Calculated properties

## the aqueous cleavage of the Si-H bond of Si(OH)-H on an edge of a ten-atom cage cut from silicon and capped with H, as on a (100) face (a cluster model of silicon) by F⁻, 3 further explicit waters, etchant at 1 mol/L, associative path
LC-ωPBE-D3(BJ)/SMD//B3LYP-D4 results
remark: this method missed its lab check; no saddle was found, so a constrained structure stands in for it
Gibbs free energy of the first transition state (Si-F bond formation) relative to the separated reactants at 25 °C: 51.4 kJ/mol

## aqueous-phase oxidation by the HO2⁻ anion of the Si-Si bond in SiHF-Si on a silicon (100) surface modeled by an edge of a ten-atom silicon cage with H termination, with 3 extra water molecules treated explicitly, 1 mol L⁻¹ etchant, oxidation via a multistep mechanism
ωB97M-V/C-PCM//B3LYP-D4 results
remark: this method missed its lab check; no saddle was found, so a constrained structure stands in for it
Gibbs free energy of the first transition state (Si-O bond formation) relative to the separated reactants at 25 °C: 26.2 kJ/mol